Computed values

crystal & system & theory & remark & result \\
\hline
a-InGaZnO$_{4}$ model prepared by cooling at 3 K/ps & Ga atom (bonded to 4 O; 2.66 Å from the defect) at interstitial H (charge -1; as H on metal; nearest metals Zn at 1.7 Å, Zn at 1.9 Å, In at 2.2 Å, Ga at 2.7 Å and Ga at 3.1 Å) & r²SCAN & such values missed their lab check; a learned potential made the glass; usually not the lowest form at this charge; includes a lasting rearrangement of the glass & gallium-71 quadrupolar coupling C_Q 12.4 MHz; asymmetry parameter of the nuclear quadrupole interaction 0.56 \\
a-TiO$_{2}$ with an OH site density of 4.1 sites/nm² & reaction C4H12NSi* + H2O → C4H13NOSi + H* at a full inhibitor layer of bis(dimethylamino)dimethylsilane (bound by SiMe2(NMe2)2 + H* → SiC4H12N* + C2H7N; 2.0 per nm²), 1.46 nm² cell, gas at 10 Pa & transition-state theory on rev-vdW-DF2//r2SCAN+rVV10 & r2SCAN+rVV10 missed its lab check on layers' densities and losses; one patch of a glass that a learned potential made; the loss may only thin the layer; with estimated vibrations & log10 of the net rate per site in s⁻¹ at 150 °C, ignoring competing reactions -7.0; log10 of the net rate per site in s⁻¹ at 250 °C, ignoring competing reactions -5.8; log10 of the net rate per site in s⁻¹ at 350 °C, ignoring competing reactions -4.9; log10 of the net rate per site in s⁻¹ at 450 °C, ignoring competing reactions -4.3 \\
intermediate in the aqueous oxidation of the Si-H bond of SiH2(GeH3)-H (a cluster model of SiGe) by HO2⁻ & 3 further explicit waters, etchant at 1 mol/L, multistep oxidation; at this point: adduct & B3LYP-D4/C-PCM & - & internuclear distance of the scissile Si–H bond to the leaving group 1.496 Å; new-bond length d(Si–O) 1.857 Å; entering group–reaction centre–leaving group bond angle 84 deg \\
gas-phase abstraction Cu(acac)2 + OH → Cu(CH3C(O)CHC(CH2)O)(acac) + H2O & acac: acetylacetonate & r2SCAN-D4//ωB97X-D3(BJ) & the same calculation in ωB97M-V missed its lab check on activation energies & enthalpic barrier at 298 K from infinitely separated reactants along the triplet reaction path -35.2 kJ/mol \\
cluster of 4 Cu atoms on the bare GaAs(110) surface & - & r2SCAN+rVV10 & this method missed its lab check; reactions weren't searched for, so a lower one may exist & energy of a surface-bond-breaking form relative to the ground-state intact form -0.08 eV \\
gas-phase dissociative ionization e⁻ + AsMe2(SMe) → AsMe2 + SMe⁺ + 2 e⁻ & - & CCSD(T)//ωB97X-D3(BJ) & not checked against measurements & 0 K thermochemical threshold energy 11.83 eV \\
amorphous mixed oxide of indium, gallium and zinc in the atomic proportions 3:2:1 & In atom (bonded to 6 O; 2.74 Å from the defect) at interstitial H (charge -1; as a hydroxyl; nearest metals In at 2.6 Å, In at 2.7 Å, In at 2.9 Å, In at 2.9 Å and Ga at 3.2 Å) & r²SCAN & not checked against measurements; a learned potential made the glass; it may ionize in a larger cell; metals trap two of the electrons, and in HSE06 such forms are almost never as stable as charge +1; without the cell's charged background, about 0.2 eV higher per unit of positive charge; with the core hole its sign may differ & In 1s BE shift (initial state only) vs. mean In BE of the defect-free film -0.35 eV; defect-induced initial-state shift in the In 1s binding energy of the same atom 0.05 eV \\
sinoite (disilicon dinitride oxide) & silicon–nitrogen divacancy (V$_\text{Si}$–V$_\text{N}$), charge 0, spin 1/2, about C1 symmetry, nucleus: Si with 2 O at 1.64 to 1.66 Å and 2 N at 1.76 to 1.80 Å, part of the defect, 3.3 Å from the atom with the most spin & HSE & the isotropic part lacks core polarization & ²⁹Si A-tensor principal component of least magnitude -0.50 MHz; intermediate-magnitude principal value of the ²⁹Si hyperfine tensor 0.53 MHz; ²⁹Si HF tensor principal value A$_{ii}$ (largest in magnitude) 0.64 MHz \\